Simulation summary

With RPA@PBEsol, we obtain for CoW₂B₂ (space group P4/mbm) (remark: doubtful: it includes the strain energy of another functional's geometry) an E_form of -0.33 eV atom⁻¹.
With DFT-PBEsol, we obtain for TiNb₂HfO₈ (space group P2/m) (remark: doubtful) an E_form of -2.99 eV atom⁻¹.
With DFT-r2SCAN, we obtain for Al₈P₅Bi₃ (space group Amm2) an E_form of -0.37 eV atom⁻¹.
Calculations on NiPdTi2 (space group Pm) with rMS-RPBEl (remark: doubtful: it includes the strain energy of another functional's geometry) yield an E_form of -0.45 eV atom⁻¹.
With DFT-HSE06, we obtain for NaLiZnTe2 (space group P3m1) an E_form of -0.91 eV atom⁻¹.
With DFT-r2SCAN, we obtain for Cs₃ClBr₂ (space group P3̄m1) an E_form of -2.16 eV atom⁻¹.
With DFT-r2SCAN, we obtain for YLuO₄ (space group Cm) an E_form of -3.27 eV atom⁻¹.
Calculations on GaIn₇P₂As₆ (space group Pmm2) with DFT-PBEsol yield an E_form of -0.20 eV atom⁻¹.
Calculations on K2CdZnF6 (space group Fm-3m) with DFT-PBEsol yield an E_form of -2.47 eV atom⁻¹.
Calculations on GaMoNb₄ (space group P4/mcc) with DFT-HSE06 yield an E_form of 0.06 eV atom⁻¹.
Calculations on Ti2InTe4 (space group P2/m) with r2SCAN+SOC (remark: doubtful: it includes the strain energy of another functional's geometry) yield an E_form of -0.68 eV atom⁻¹.
With DFT-r2SCAN, we obtain for Al₂MgSiO₆ (space group R3̄) an E_form of -3.08 eV atom⁻¹.